First-principles data

orthorhombic Ga4Na9 [Cmcm], +1% isotropic strain within the (001) plane by r2SCAN => longest distance from Ga to its first shell of neighbours 2.469 Å, strain normal to the (001) plane -0.151 %
monoclinic Cu4GaIn3O8 [P2/m], under an applied pressure of 3 GPa by PBEsol => longest distance from Ga to its first shell of neighbours 2.053 Å, change in volume -2.158 %
beta-Ga2O3 [C2/m], +3% uniaxial strain along [010] by PBE => longest distance from Ga to its first shell of neighbours 2.154 Å, mean transverse strain -0.807 %
orthorhombic Al7GaN8 [Pmm2], under uniaxial strain of +0.5% in the [001] direction by PBEsol => longest distance from Ga to its first shell of neighbours 1.947 Å, mean transverse strain -0.176 %
orthorhombic AlAsGa2Sb2 [Imm2], -2% isotropic strain within the (001) plane by r2SCAN => longest distance from Ga to its first shell of neighbours 2.613 Å, strain normal to the (001) plane 1.796 %
orthorhombic As3BiGa3In [Amm2] by PBEsol => longest distance from Ga to its first shell of neighbours 2.698 Å
monoclinic AlGa2O6Sc [Cm], under an applied pressure of 5 GPa by PBE => longest distance from Ga to its first shell of neighbours 1.986 Å, change in volume -3.471 %
monoclinic GaIn7Se4Te4 [Pm], under uniaxial strain of +1% in the [100] direction by r2SCAN+D3(BJ) => longest distance from Ga to its first shell of neighbours 2.637 Å, mean transverse strain -0.293 %
monoclinic Al3GaO8Zn2 [Cm], -3% isotropic strain within the (010) plane by LDA => longest distance from Ga to its first shell of neighbours 1.955 Å, strain normal to the (010) plane 3.415 %
Ga3AlO6 [Cm], +3.6% uniaxial strain along [100] by PBEsol => longest distance from Ga to its first shell of neighbours 2.063 Å, mean transverse strain -1.051 %
orthorhombic AsGa2In2P3 [Pmm2] by PBEsol => longest distance from Ga to its first shell of neighbours 2.467 Å
GaAlO3 [Cm], -2% uniaxial strain along [001] by PBEsol => longest distance from Ga to its first shell of neighbours 2.044 Å, mean transverse strain 0.652 %
monoclinic AlGa5P6 [Cm], +2% isotropic strain within the (001) plane by PBEsol => longest distance from Ga to its first shell of neighbours 2.389 Å, strain normal to the (001) plane -0.922 %
Ga5P2As3 [Imm2], +2% uniaxial strain along [010] by PBEsol => longest distance from Ga to its first shell of neighbours 2.468 Å, mean transverse strain -0.467 %
monoclinic AsGa3InP3 [Cm], -1% isotropic strain within the (001) plane by PBEsol => longest distance from Ga to its first shell of neighbours 2.461 Å, strain normal to the (001) plane 0.784 %
triclinic AlGa2InN6Y2 [P1], -0.8% isotropic strain within the (001) plane by PBE => longest distance from Ga to its first shell of neighbours 2.026 Å, strain normal to the (001) plane 0.690 %